Computed values

[PBE0-D3(BJ)/SMD//B3LYP-D4] the aqueous cleavage of the Si-N bond of Si(NHSiH3)2(OH)-NHSiH3 (a cluster model of silicon nitride) by H3PO4 with H3O⁺, 3 further explicit waters, etchant at 1 mol/L, its parts already together, associative path (remark: this method missed its lab check; the change with temperature is unreliable; ωB97M-V's Si-N barriers are far below those from measured etch rates): common logarithm of the transition-state theory (TST) rate per bond per second with 1 molar pre-associated etchant at 80 °C = 5.8, common logarithm of the transition-state theory (TST) rate per bond per second with 1 molar pre-associated etchant at 160 °C = 5.2
[r²SCAN-D4/SMD//B3LYP-D4] aqueous cleavage of the Ge-O bond of Ge(OH)3-OSiH3 (a cluster model of SiGe's oxide) by two HF, 3 more waters included explicitly, 1 mol dm⁻³ etchant with its components already associated, proceeds associatively (remark: this method missed its lab check; the change with temperature is unreliable): common logarithm of the transition-state theory (TST) rate per bond per second with 1 molar pre-associated etchant at 80 °C = 6.3